First-principles data

[WC] Pt-Ga compound Pt2Ga3 (P-3m1, #164): theoretical VBM–CBM gap = 0.0 eV
[revPBE] beta-NV2, +1% strain along [11-20], no Poisson relaxation: theoretical VBM–CBM gap = 0.0 eV
[LDA] Ge2CO6 (C222): theoretical VBM–CBM gap = 3.1 eV
[HSE06@PBE] tin tungsten sulfide (SnWS5) (C2, #5), shear strain of +3% between the [010] and [100] directions (remark: doubtful: the cells may differ in a second way, such as a distortion that only some of them made, so their differences needn't come from the stated change): theoretical VBM–CBM gap = 1.1 eV
[GW (G₀W₀@PBE)] Mg3ZnO4 (Cmmm), -2.4% uniaxial strain along [010], other dimensions held: theoretical VBM–CBM gap = 5.5 eV
[PBE0] lead titanium oxide (PbTiO3) (R3m, #160), in the unit cell of BaTiO3 (remark: doubtful: the step to a band edge, which was taken from another method's bands, may not hold here): theoretical VBM–CBM gap = 4.4 eV
[LDA] Ir-Al compound Ir2Al9 (P21/c, #14), -3.6% strain along [001], no Poisson relaxation: theoretical VBM–CBM gap = 0.0 eV
[PBEsol] lead gallium telluride (PbGa2Te4) (I-4m2, #119), P = 3 GPa: theoretical VBM–CBM gap = 0.0 eV
[GW (G₀W₀@PBE)] O4SiZr (Cmmm, #65): theoretical VBM–CBM gap = 3.1 eV [experiment: O4SiZr (amorphous): band gap 6.0 eV]
[PBEsol] O4SiTi (P2, #3), biaxially strained by +3% in the (100) plane, cell otherwise fixed: theoretical VBM–CBM gap = 3.8 eV
[SCAN] CuGeSeTe (P4/mmm, #123): theoretical VBM–CBM gap = 0.0 eV
[HSE06] HgZnSe2 (R3m): theoretical VBM–CBM gap = 0.8 eV